Computed values

HSE12+SOC run on TaNb3C2N2 (P3m1) finished: density of electronic states g(E) within roughly 0.2 eV on either side of the Fermi level = 0.361 states/eV per atom
rSCAN run on Be₅Sc (P6/mmm) finished: density of electronic states g(E) within roughly 0.2 eV on either side of the Fermi level = 0.258 states/eV per atom
vdW-DF3-opt2 run on Sn3CdO4 (Amm2), on the lattice of Sn3ZnO4 finished: density of electronic states g(E) within roughly 0.2 eV on either side of the Fermi level = 0.049 states/eV per atom
rev-vdW-DF2 run on LaYCu₂Ge₂ (P-3m1) finished: density of electronic states g(E) within roughly 0.2 eV on either side of the Fermi level = 0.334 states/eV per atom
DFT (LDA) run on Lu₄Au₃Li (P4/mmm), on the lattice of Y4Au3Li finished: density of electronic states g(E) within roughly 0.2 eV on either side of the Fermi level = 0.534 states/eV per atom
LDA (VWN) run on Hf₂SiN (P6₃/mmc) finished: density of electronic states g(E) within roughly 0.2 eV on either side of the Fermi level = 0.347 states/eV per atom
rev-vdW-DF2 run on La2PdPt (Amm2) finished: density of electronic states g(E) within roughly 0.2 eV on either side of the Fermi level = 0.738 states/eV per atom, average Fermi velocity = 5.073 10⁵ m/s
DFT-PBEsol run on TiAu₂Al (Fm-3m) (remark: doubtful: the average over energy may be far from the value at the Fermi level itself, and can even change the other way) finished: density of electronic states g(E) within roughly 0.2 eV on either side of the Fermi level = 0.583 states/eV per atom
DFT-PBEsol run on ZrSn2CuN (P4/mmm) (remark: doubtful) finished: density of electronic states g(E) within roughly 0.2 eV on either side of the Fermi level = 0.450 states/eV per atom
HSE03 run on orthorhombic NiSi (Pnma) (remark: doubtful) finished: density of electronic states g(E) within roughly 0.2 eV on either side of the Fermi level = 0.219 states/eV per atom
DFT-HSE06 run on Ga₄N₂PSb (Cm) finished: density of electronic states g(E) within roughly 0.2 eV on either side of the Fermi level = 0.103 states/eV per atom
r²SCAN+D3(BJ) run on FeB-type TiSi, -0.5% biaxial strain in the (001) plane finished: density of electronic states g(E) within roughly 0.2 eV on either side of the Fermi level = 0.268 states/eV per atom, energy relative to the unstrained structure = 0.839 meV atom⁻¹, average in-plane stress (σxx + σyy)/2 (tensile > 0) = -1.784 GPa
DFT-r2SCAN run on Co₄Zn (I4/m), at 4 GPa finished: density of electronic states g(E) within roughly 0.2 eV on either side of the Fermi level = 0.678 states/eV per atom, degree of spin polarisation around EF = -59.24 %, largest on-site spin moment = 1.822 μ_B
MS2 run on HfNbCSn (P6₃mc) finished: density of electronic states g(E) within roughly 0.2 eV on either side of the Fermi level = 0.522 states/eV per atom
HSE12s run on RuPt2Zn (P4/mmm) finished: density of electronic states g(E) within roughly 0.2 eV on either side of the Fermi level = 0.614 states/eV per atom, average Fermi velocity = 5.099 10⁵ m/s
OFR2 run on PdNiAuIn (Pmmm), -1% biaxial strain in the (001) plane finished: density of electronic states g(E) within roughly 0.2 eV on either side of the Fermi level = 0.277 states/eV per atom, energy relative to the unstrained structure = 2.304 meV atom⁻¹, average in-plane stress (σxx + σyy)/2 (tensile > 0) = -2.295 GPa
N12 run on Hf₃S₄Te₂ (P-3m1) finished: density of electronic states g(E) within roughly 0.2 eV on either side of the Fermi level = 0.260 states/eV per atom
DFT-r2SCAN run on TaRhNi (P6₃/mmc) (remark: doubtful) finished: density of electronic states g(E) within roughly 0.2 eV on either side of the Fermi level = 0.377 states/eV per atom
TM run on A15 W (remark: doubtful) finished: density of electronic states g(E) within roughly 0.2 eV on either side of the Fermi level = 0.336 states/eV per atom
r²SCAN+rVV10 run on LuNi₄Au (F-43m) finished: density of electronic states g(E) within roughly 0.2 eV on either side of the Fermi level = 0.908 states/eV per atom
DFT-PBEsol run on Cu3Sn4 (C2/m), +1.12% shear strain between [100] and [010] finished: density of electronic states g(E) within roughly 0.2 eV on either side of the Fermi level = 0.349 states/eV per atom, energy relative to the unstrained structure = 0.282 meV atom⁻¹, shear stress component = 0.399 GPa
DFT-r2SCAN run on Mg₂WRh₃ (P4/mmm) finished: density of electronic states g(E) within roughly 0.2 eV on either side of the Fermi level = 0.589 states/eV per atom, isotropically averaged Drude plasma energy = 5.887 eV, Drude ħω_p (ab-plane component) = 6.039 eV, ωp ∥ c = 5.569 eV, orientation-averaged ρλ product = 8.407 10⁻¹⁶ Ω m², in-plane ρ0 × λ (⊥ c) = 7.991 10⁻¹⁶ Ω m²
SOGGA run on TaW₃ (P4/mmm) finished: density of electronic states g(E) within roughly 0.2 eV on either side of the Fermi level = 0.374 states/eV per atom, average Fermi velocity = 7.743 10⁵ m/s
DFT-PBEsol run on LaSbAs (P-6m2) finished: density of electronic states g(E) within roughly 0.2 eV on either side of the Fermi level = 0.645 states/eV per atom, isotropically averaged Drude plasma energy = 5.853 eV, Drude ħω_p (ab-plane component) = 6.448 eV, ωp ∥ c = 4.430 eV, orientation-averaged ρλ product = 11.33 10⁻¹⁶ Ω m², in-plane ρ0 × λ (⊥ c) = 9.904 10⁻¹⁶ Ω m²
DFT-r2SCAN run on CaLaPdCu (F-43m) finished: density of electronic states g(E) within roughly 0.2 eV on either side of the Fermi level = 0.628 states/eV per atom, average Fermi velocity = 5.227 10⁵ m/s, isotropically averaged Drude plasma energy = 4.591 eV, orientation-averaged ρλ product = 12.73 10⁻¹⁶ Ω m²
vdW-DF-cx run on Co₃CdN (Pm-3m) finished: density of electronic states g(E) within roughly 0.2 eV on either side of the Fermi level = 1.121 states/eV per atom, degree of spin polarisation around EF = -50.49 %, largest on-site spin moment = 1.007 μ_B
HISS run on Mn₃Cu (Pm-3m) (remark: doubtful: the run may have ended in a false, metastable or unconverged electronic or spin state) finished: density of electronic states g(E) within roughly 0.2 eV on either side of the Fermi level = 0.483 states/eV per atom, degree of spin polarisation around EF = -26.99 %, largest on-site spin moment = 1.484 μ_B
DFT-r2SCAN run on Cu₂AgZn (P4/mmm), on the lattice of Pd2AgZn finished: density of electronic states g(E) within roughly 0.2 eV on either side of the Fermi level = 0.299 states/eV per atom, average Fermi velocity = 10.10 10⁵ m/s
DFT-PBEsol run on CaMgAu₂Sn (I-4m2), on the lattice of SrMgAu2Sn finished: density of electronic states g(E) within roughly 0.2 eV on either side of the Fermi level = 0.527 states/eV per atom
DFT-HSE06 run on Pd₂CuIn (P4/mmm) finished: density of electronic states g(E) within roughly 0.2 eV on either side of the Fermi level = 0.169 states/eV per atom, average Fermi velocity = 8.800 10⁵ m/s
DFT-r2SCAN run on YPd2Cd (P63/mmc), at 9 GPa finished: density of electronic states g(E) within roughly 0.2 eV on either side of the Fermi level = 0.443 states/eV per atom
DFT-r2SCAN run on Mo₂Cr₃Fe (R-3m), -1.5% uniaxial strain along [11-20] finished: density of electronic states g(E) within roughly 0.2 eV on either side of the Fermi level = 1.325 states/eV per atom, energy relative to the unstrained structure = 2.348 meV atom⁻¹, σ (uniaxial, tension positive) = -4.232 GPa